Computed values

Q: What does r²SCAN+rVV10 with HSE06 band edges give for a film of monoclinic Co2Al9(101) on tetragonal AlGaAs2(100) [zincblende (110)] (remark: this method failed a lab check: a barrier's change between two metals on one substrate)?
A: The Schottky barrier to the conduction band is 0.93 eV and the Schottky barrier to the valence band is 0.82 eV.

Task: estimate the r²SCAN with hybrid band edges result for the GaN–a-La0.6Si0.4O1.7 interface (remark: a learned potential made the glass; this method failed a lab check: barrier for electrons).
Answer: conduction band offset (La0.6Si0.4O1.7 relative to GaN) 2.568 eV

Q: What does r²SCAN with HSE06 band edges give for an Y5Sn3/GaSb(001) stack (remark: this method failed its lab check)?
A: The Schottky barrier to the conduction band is 0.13 eV and the Schottky barrier to the valence band is 0.41 eV.

Q: What does r²SCAN with HSE06 band edges give for a PdCoO2/AlP(110) stack (remark: this method failed a lab check: a barrier's change between two contacts on one III–V crystal; this method failed a lab check: a barrier's change between two nitrides or other such compounds on Si or Ge)?
A: The Schottky barrier to the conduction band is 0.70 eV and the Schottky barrier to the valence band is 1.56 eV.

Q: What does r²SCAN+rVV10 with HSE06 band edges give for a film of hexagonal Zr5Si3(10-10) on hexagonal WSe2(0001) (remark: this method failed a lab check: a barrier's change between two metals on one substrate)?
A: The Schottky barrier to the conduction band is 0.49 eV and the Schottky barrier to the valence band is 0.92 eV.

Q: What does r²SCAN with HSE06 band edges give for ScB2 on Cd2SeTe(001) (remark: this method failed its lab check)?
A: The Schottky barrier to the conduction band is 0.06 eV and the Schottky barrier to the valence band is 1.04 eV.

Q: What does r²SCAN+rVV10 with HSE06 band edges give for a film of cubic Pt(111) on trigonal SrGeTeO6(0001) (remark: this method failed a lab check: a barrier's change between two metals on one substrate)?
A: The Schottky barrier to the conduction band is 4.10 eV and the Schottky barrier to the valence band is 1.15 eV.

Task: estimate the r²SCAN with HSE06 band edges result for a Eu/In2AsP(001) stack (remark: this method failed a lab check: a barrier's change between two contacts on one III–V crystal; this method failed a lab check: a barrier's change between two nitrides or other such compounds on Si or Ge).
Answer: Schottky barrier to the conduction band -0.66 eV and Schottky barrier to the valence band 1.41 eV

Task: estimate the r²SCAN with HSE06 band edges result for Ag3Sb on 3C-SiC(001) (remark: this method failed its lab check).
Answer: Schottky barrier to the conduction band 0.09 eV and Schottky barrier to the valence band 2.13 eV

Task: estimate the r²SCAN+rVV10 with HSE06 band edges result for a film of cubic LaBi(100) on monoclinic Y2GeO5(10-1) (remark: this method failed a lab check: a barrier's change between two metals on one substrate).
Answer: Schottky barrier to the conduction band 1.09 eV and Schottky barrier to the valence band 4.77 eV

Q: What does r²SCAN+rVV10 with HSE06 band edges give for a NiAl(110) contact to 1L-HfSe2 (remark: this method failed a lab check: a barrier's change between two contacts, against spectra)?
A: The Schottky barrier to the conduction band is 0.304 eV and the Schottky barrier to the valence band is 0.832 eV.

Q: What does r²SCAN with HSE06 band edges give for a Sr5Ge3/Ge(110) stack?
A: The Schottky barrier to the conduction band is 0.56 eV and the Schottky barrier to the valence band is 0.10 eV.